{"formula": "O_i near the a-Al2O3/a-SiO2 interface", "case": "5.6 Å from interface 1 on the a-SiO2 side, q = +1: 1 O + 1 Si neighbours, q = -2: 2 Si neighbours", "xc": "HSE", "remark": "one site in one model; not converged with the cell's size; this method missed its lab check", "+1/0 trap level above the valence band edge of amorphous Al2O3 [eV]": 0.17, "Ec − E(+1/0), amorphous Al2O3 [eV]": 5.27, "+1/0 trap level above the valence band edge of amorphous SiO2 [eV]": 0.69, "Ec − E(+1/0), amorphous SiO2 [eV]": 6.79, "0/-2 trap level above the valence band edge of amorphous Al2O3 [eV]": 3.40, "Ec − E(0/-2), amorphous Al2O3 [eV]": 2.04}